{"compound": "InZn3Au4Ba2", "space_group": "P-4m2", "method": "r2SCAN meta-GGA", "remark": "metallic, and in good metals electrons carry most of the heat", "Pugh's ductility index (B/G)": 4.69, "vl [km s⁻¹]": 2.91, "shear sound velocity [km s⁻¹]": 1.19, "mean sound velocity vm [km s⁻¹]": 1.34, "Debye temperature [K]": 139, "lower limit of lattice thermal conductivity [W m-1 K-1]": 0.36}